Palladium incorporated on the nickel sublattice in NiS6F2 (#12) (1 in every 4 substituted) was studied in HSE (remark: not the ground state; doubtful: the moment doesn't fit the electron count, so bands are partly filled on this k-mesh), where its calculated max. energy gap near E_F equals 0.952 eV, its calculated HOMO-LUMO gap equals 0.000 eV, its net spin magnetisation per cell equals 5.003 μ_B and its largest local spin magnetic moment μ_spin equals 1.709 μ_B.
A neutral gold monovacancy (site 2 of 5) in MgMnAu14 (#123) (pure-element reservoirs, 32-atom supercell) was studied in BEEF-vdW (remark: doubtful: it includes the strain energy of another functional's geometry), where its energy of formation equals 0.09 eV.
A neutral Zn vacancy (site 2 of 2) in AgCuZn2 (I-4m2) (36-atom cell) was studied in DFT-LDA, where its near-Fermi-level density of states (DOS, window half-width ≈ 0.4 eV) equals 0.246 states/eV per atom.
ordered Sn0.5Ge0.25Si0.25 (#164) was studied in r²SCAN, where its lattice parameter along the a axis equals 4.251 Å, its unit-cell parameter c equals 14.31 Å, its density ρ equals 5.016 g/cm^3, its average distance from each atom to its closest neighbor equals 2.589 Å and its closest contact distance among atoms other than hydrogen equals 2.549 Å.